Within optB88-vdW, CSi11 [P3m1] is found to have a density of states within about 0.4 eV of the Fermi energy of 0.072 states/eV per atom.

Within HSE12s, Bi₂AuAgCaBa [C2/m, no. 12] is found to have a density of states within about 0.4 eV of the Fermi energy of 0.054 states/eV per atom.

AgMn2AlO4 [I-42m] was studied in PBEsol+SOC (remark: not the ground state), where its density of states within about 0.4 eV of the Fermi energy equals 0.332 states/eV per atom, its largest local magnetic moment (spin contribution) equals 4.366 μ_B and its maximum magnitude of the site-projected orbital moment equals 0.007 μ_B.

Within BLYP, In₄Co₆VMn [C2/m, no. 12] is found to have a density of states within about 0.4 eV of the Fermi energy of 0.739 states/eV per atom, a spin polarisation of the electronic states near the Fermi level of 1.01 % and a largest local magnetic moment (spin contribution) of 2.948 μ_B.

V6CN5 [P-3m1] was studied in PBEsol, where its density of states within about 0.4 eV of the Fermi energy equals 0.763 states/eV per atom, its Voigt–Reuss–Hill shear modulus equals 189.0 GPa, its Hill-averaged Young's modulus equals 478.1 GPa, its C11 equals 583.0 GPa, its C12 equals 198.4 GPa and its C13 equals 234.0 GPa.

Fe₈B₃C [P422, no. 89] was studied in PBEsol, where its density of states within about 0.4 eV of the Fermi energy equals 0.875 states/eV per atom, its spin polarisation of the electronic states near the Fermi level equals -9.15 %, its Voigt–Reuss–Hill shear modulus equals 145.5 GPa, its Hill-averaged Young's modulus equals 366.7 GPa, its C11 equals 476.8 GPa and its C12 equals 179.7 GPa.

Within HSE06, GaRh₂BaAs [I4mm, no. 107] is found to have a density of states within about 0.4 eV of the Fermi energy of 0.228 states/eV per atom.

In₆Pt₂CeLa [Amm2, no. 38] was studied in PBEsol+SOC, where its density of states within about 0.4 eV of the Fermi energy equals 1.174 states/eV per atom, its largest local magnetic moment (spin contribution) equals 0.680 μ_B and its maximum magnitude of the site-projected orbital moment equals 0.712 μ_B.

Within LDA (VWN), Hf₃TiSSe₇ [P3m1, no. 156] is found to have a density of states within about 0.4 eV of the Fermi energy of 0.213 states/eV per atom.

Within vdW-DF3-opt2, Zr₈AsP₃ [I4mm, no. 107] is found to have a density of states within about 0.4 eV of the Fermi energy of 0.603 states/eV per atom.

Al₂Ga₄SbAs₅ [C2, no. 5] was studied in HSE06, where its density of states within about 0.4 eV of the Fermi energy equals 0.284 states/eV per atom.

AlNiFeTa [I4̄m2, no. 119] was studied in MS-PBEl, where its density of states within about 0.4 eV of the Fermi energy equals 0.333 states/eV per atom, its spin polarisation of the electronic states near the Fermi level equals 39.68 % and its largest local magnetic moment (spin contribution) equals 1.317 μ_B.

Within HSE06, SnAu₄Sc [F4̄3m, no. 216] is found to have a density of states within about 0.4 eV of the Fermi energy of 0.435 states/eV per atom, a C11 of 114.8 GPa, a C12 of 117.2 GPa, a C44 of 31.42 GPa and a highest zone-center phonon frequency of the computed cell of 218.5 cm⁻¹.

Within rev-vdW-DF2, ScTe₂ [P1̄, no. 2] is found to have a density of states within about 0.4 eV of the Fermi energy of 0.220 states/eV per atom.

VReAs [P4/nmm] was studied in LAK, where its density of states within about 0.4 eV of the Fermi energy equals 0.633 states/eV per atom.

Within optB86b-vdW+SOC, MnP₂ [P6/mmm, no. 191] (remark: not the ground state) is found to have a density of states within about 0.4 eV of the Fermi energy of 0.838 states/eV per atom, a largest local magnetic moment (spin contribution) of 3.500 μ_B and a maximum magnitude of the site-projected orbital moment of 0.021 μ_B.